Within HSE06 ΔSCF on r2SCAN+rVV10 geometries, a C atom (in C4H10Al; bonded to 3 H and C; one of 2 alike) of reacted AlEt3 (split into C4H10Al (on O) and C2H5 (on Si)) on amorphous SiO2 with 4.1 OH per nm² (coverage 0.69 per nm²) (remark: not checked against measurements; one small patch, and a learned potential made the glass; the surface is metastable, as it has a lower form; other products may be lower) is found to have a core-level C 1s binding-energy shift (relative to C bonded to 3 H and C in gaseous AlEt3) of -0.42 eV.